First-principles data

formula & case & functional & remark & stable charge with the Fermi level at the VBM of GaN [e] & stable charge with the Fermi level at the CBM of GaN [e] \\
\hline
near-interface N vacancy in SiO2/GaN(1-100) & 1.7 Å into the GaN from interface 1, site bonded to 4 Ga & DFT-HSE06 & one site in one model; shallow levels aren't counted; the defect moves or rebonds away from this site; includes a wider rearrangement of the stack; its rebonding leaves an atom further out short of a bond & 3 & 1 \\
N_O centre near the interface of Al2O3-capped GaN(0001) & a-Al2O3 on Ga-face GaN(0001), interface 1, 1.1 Å into the a-Al2O3, 2 Al + 1 Ga neighbours & HISS & one site in one model; shallow levels aren't counted; includes a wider rearrangement of the stack; its depth differs with its charge & 4 & -1 \\
near-interface O vacancy in Al2SiO5/GaN(0001) & a-Al2SiO5/GaN(0001) Ga-face, interface 1, 0.8 Å into the a-Al2SiO5 & HISS & one site in one model; shallow levels aren't counted; a lower structure may be missing & 2 & 0.00 \\
N vacancy near the interface of Si3N4 deposited on the polar faces of GaN & at a depth of 1.4 Å in GaN, measured from interface 1 between its Ga face (0001) and Si3N4 & DFT-r2SCAN & one site in one model; shallow levels aren't counted; the defect moves or rebonds away from this site & 1 & -1 \\